Computed values

| compound | space group | system | method | net moment [μB per atom] | experiment |
|---|---|---|---|---|---|
| Cu2Sb-type MnAlGe | P4/nmm | - | DFT-PBE | 0.6 | saturation moment per atom 0.567 μB (Cu2Sb type, spontaneous moment) |
| half-Heusler TiFeSb(110) surface | - | 10.4 Å thick film | DFT-PBEsol | 0.2 | - |